{"formula": "hexagonal GaN", "case": "scandium–phosphorus defect pair (Sc_Ga–P_N)", "xc": "HSE06", "remark": "P_N–Sc_Ga(+6) can rearrange into a lower defect; P_N–Sc_Ga(+6) may not be converged", "total magnetization for charge state q = +6 [μ_B]": 0}
{"formula": "m-HfO2", "case": "vacancy–silicon defect pair (Vac_Hf–Si_Hf)", "xc": "HSE06", "remark": "Si_Hf–v_Hf can rearrange into a lower defect", "total magnetization for charge state q = -3 [μ_B]": 1}
{"formula": "HfZrO4", "sg": "No. 7", "case": "tungsten–lanthanum defect pair (W_Hf–La_Zr), an ordered alloy", "xc": "HSE06", "total magnetization for charge state q = +2 [μ_B]": 1, "total magnetization for charge state q = +1 [μ_B]": 0, "total magnetization for charge state q = 0 [μ_B]": 1, "total magnetization for charge state q = -1 [μ_B]": 2, "total magnetization for charge state q = -2 [μ_B]": 3, "total magnetization for charge state q = -3 [μ_B]": 2}
{"formula": "wurtzite AlN", "sg": "P63mc", "case": "vacancy of Al next to a vacancy of N", "xc": "HSE06", "total magnetization for charge state q = +1 [μ_B]": 1, "total magnetization for charge state q = 0 [μ_B]": 0, "total magnetization for charge state q = -1 [μ_B]": 1, "total magnetization for charge state q = -2 [μ_B]": 0}
{"formula": "α-quartz SiO2", "case": "fluorine–carbon defect pair (F_i–C_O)", "xc": "HSE06", "remark": "C_O–F_i(+3) can rearrange into a lower defect; C_O–F_i(+3) may not be converged; C_O–F_i can rearrange into a lower defect; the host may rearrange around C_O–F_i(+3)", "total magnetization for charge state q = +3 [μ_B]": 0}
{"formula": "beta-Ga2O3", "sg": "No. 12", "case": "silicon–fluorine defect pair (Si_Ga–F_O)", "xc": "HSE06", "total magnetization for charge state q = +2 [μ_B]": 0}
{"formula": "diamond cubic Si", "sg": "Fd-3m", "case": "Bi on Si's site next to interstitial O", "xc": "HSE06", "total magnetization for charge state q = +1 [μ_B]": 0}
{"formula": "α-Al2O3", "sg": "R-3c", "case": "interstitial Cu", "xc": "HSE06", "remark": "the host may rearrange around Cu_i(-1)", "total magnetization for charge state q = -1 [μ_B]": 0}
{"formula": "zincblende SiGe", "sg": "No. 216", "case": "tin–phosphorus defect pair (Sn_Ge–P_Si), an ordered alloy", "xc": "HSE06", "remark": "P_Si–Sn_Ge(+1) can rearrange into a lower defect", "total magnetization for charge state q = +1 [μ_B]": 0}
{"formula": "rutile TiO2", "sg": "P42/mnm", "case": "Al on Ti's site next to Ga on Ti's site", "xc": "HSE06", "remark": "sensitive to the host's soft mode; the host may rearrange around Al_Ti–Ga_Ti(+1)", "total magnetization for charge state q = +1 [μ_B]": 1}
{"formula": "HfSiO4", "sg": "I41/amd", "case": "Al on Si's site next to Si on Hf's site", "xc": "HSE06", "remark": "Al_Si–Si_Hf can rearrange into a lower defect", "total magnetization for charge state q = 0 [μ_B]": 1, "total magnetization for charge state q = -1 [μ_B]": 0, "total magnetization for charge state q = -2 [μ_B]": 1, "total magnetization for charge state q = -3 [μ_B]": 0}
{"formula": "rutile SnO2", "case": "nitrogen–nitrogen defect pair (N_O–N_O)", "xc": "HSE06", "total magnetization for charge state q = +3 [μ_B]": 1, "total magnetization for charge state q = +2 [μ_B]": 2, "total magnetization for charge state q = 0 [μ_B]": 2, "total magnetization for charge state q = -1 [μ_B]": 1, "total magnetization for charge state q = -2 [μ_B]": 0}
{"formula": "4H-SiC", "sg": "P63mc", "case": "Be on Si's site next to Ti on Si's site", "xc": "HSE06", "remark": "another spin is within 0.1 eV", "total magnetization for charge state q = 0 [μ_B]": 2}
{"formula": "β-Si3N4", "sg": "No. 176", "case": "silicon–boron defect pair (Si_N–B_Si)", "xc": "HSE06", "remark": "B_Si–Si_N(-2) can rearrange into a lower defect; B_Si–Si_N can rearrange into a lower defect", "total magnetization for charge state q = -2 [μ_B]": 0}